The (110) facet of tetragonal Pt (platinum) (I4/mmm) (21.3 Å film) was studied in r²SCAN+SOC, where its electron work function equals 5.6 eV. In experiments on Pt (Fm-3m), the work function is 5.5 eV (single crystal, (110) face).
tetragonal LaPd4Sn2(101) (I4/mcm) (14.6 Å film) was studied in DFT-PBEsol, where its electron work function equals 4.1 eV.
P replacing S (site 1 of 2) in a sheet of Pt3TeS4Se (1 in 16) was studied in DFT (r2SCAN) (remark: doubtful), where its electron work function equals 5.1 eV.
hexagonal Ti4GaC2S(11-20) (P-6m2) (4.7 Å film) was studied in r²SCAN+D3(BJ)-ATM, where its electron work function equals 3.8 eV.